Al₈BGe₅ (space group R-3m, No. 166) was studied in PBE (remark: doubtful: it includes the strain energy of another functional's geometry), where its formation energy equals 0.21 eV/atom.